| compound | space group | system | method | remark | result |
|---|---|---|---|---|---|
| NiFe₄(010) | Fmmm | 3.9-Å-thick slab | PBEsol | - | magnetization M 2.3 Bohr magnetons per atom |
| Hf3ZrO8 | P1 | - | PBEsol | - | E_form -3.7 eV atom⁻¹ |
| ZnGe2SiTe2 | R3m | sheet, 1 layer | LDA | doubtful: it includes the strain energy of another functional's geometry | E_form 0.1 eV atom⁻¹ |
| HfTiZr2O8 | C222 | Y substituting for Zr, 1 in 6 | r2SCAN | - | net spin magnetization integrated over the cell 1 μB; largest atomic spin magnetic moment 0.592 μB |
| GeSi₃O₈ | Cmmm | - | HSE06@PBE | - | computed maximum gap around the Fermi energy 5.932 eV; computed HOMO-LUMO gap 5.932 eV |
| K2MnV2O7 | P-421m | neutral V vacancy, 24-atom cell | PBEsol | - | computed maximum gap around the Fermi energy 0.545 eV; computed HOMO-LUMO gap 0.000 eV |
| BaNCSCl | P21/m | (010) surface, 6.9 Å film | PBE0@PBE | - | ionization energy 6.5 eV |
| InBi (indium monobismuthide) | P4/nmm | (100) face, 12.2-Å-thick slab | RPBE | doubtful | density of states N(E) averaged over approximately E_F ± 0.2 eV 0.553 states/eV per atom |